Simulation summary

Sc3Ir2Ni (P4/mmm) | PET-OMat-S (machine-learned potential) | polycrystalline shear modulus in the Voigt-Reuss-Hill approximation 61.74 GPa | Young's modulus (Voigt–Reuss–Hill average) 160.9 GPa | elastic stiffness constant C11 222.5 GPa | elastic stiffness constant C12 101.6 GPa | elastic stiffness constant C13 98.76 GPa | elastic stiffness constant C33 189.3 GPa
In5Ga2AsSb6 (Cm) | PBEsol | polycrystalline shear modulus in the Voigt-Reuss-Hill approximation 22.94 GPa | Young's modulus (Voigt–Reuss–Hill average) 58.92 GPa | Poisson's ratio (Voigt–Reuss–Hill average) 0.284 | estimated Vickers hardness (empirical correlation) 3.463 GPa
MgNiO3 (R-3) | PET-OMAD-S (machine-learned potential) | polycrystalline shear modulus in the Voigt-Reuss-Hill approximation 89.46 GPa | Young's modulus (Voigt–Reuss–Hill average) 228.9 GPa | elastic stiffness constant C11 313.5 GPa | elastic stiffness constant C12 133.3 GPa | elastic stiffness constant C13 109.2 GPa | elastic stiffness constant C33 245.1 GPa
Ag2MnSnBr6 (R-3) | PET-OMat-S (machine-learned potential) | polycrystalline shear modulus in the Voigt-Reuss-Hill approximation 8.17 GPa | Young's modulus (Voigt–Reuss–Hill average) 22.25 GPa | elastic stiffness constant C11 39.21 GPa | elastic stiffness constant C12 20.53 GPa | elastic stiffness constant C13 21.15 GPa | elastic stiffness constant C33 38.07 GPa
KLiNb2O6 (R3) | optB88-vdW | polycrystalline shear modulus in the Voigt-Reuss-Hill approximation 26.69 GPa | Young's modulus (Voigt–Reuss–Hill average) 67.53 GPa | highest zone-center phonon frequency of the computed cell 767.7 cm-1 | Poisson's ratio (Voigt–Reuss–Hill average) 0.265 | polycrystalline longitudinal sound velocity 4.771 km/s | polycrystalline transverse sound velocity 2.698 km/s
Ga2AlBAs4 (Cm) | PET-OMat-S (machine-learned potential) | polycrystalline shear modulus in the Voigt-Reuss-Hill approximation 47.49 GPa | Young's modulus (Voigt–Reuss–Hill average) 117.1 GPa | Poisson's ratio (Voigt–Reuss–Hill average) 0.233 | estimated Vickers hardness (empirical correlation) 7.171 GPa | polycrystalline longitudinal sound velocity 5.377 km/s | polycrystalline transverse sound velocity 3.174 km/s
Pd4Ag5 (I4/mmm) | EAM (force field) | polycrystalline shear modulus in the Voigt-Reuss-Hill approximation 38.07 GPa | Young's modulus (Voigt–Reuss–Hill average) 104.6 GPa | elastic stiffness constant C11 201.6 GPa | elastic stiffness constant C12 87.71 GPa | elastic stiffness constant C13 123.7 GPa | elastic stiffness constant C33 166.0 GPa
MnFeZnAl (Pmmm) | PET-OMat-S (machine-learned potential) | polycrystalline shear modulus in the Voigt-Reuss-Hill approximation 64.46 GPa | Young's modulus (Voigt–Reuss–Hill average) 164.3 GPa | Fe2ZnAl–Mn2ZnAl mixing energy (P4/mmm endmembers as reference) -14.03 meV atom⁻¹ | Poisson's ratio (Voigt–Reuss–Hill average) 0.275 | polycrystalline longitudinal sound velocity 5.648 km/s | polycrystalline transverse sound velocity 3.149 km/s